Calculated properties

According to r2SCAN, Bi-for-Ni substitution in amorphous Ni60Nb40 (unweighted average over sites) (remark: not checked against measurements; a learned potential made the glass; only 2 sites gave a value) has a substitution energy with bulk Bi and bulk Ni as reference states of 2.02 eV.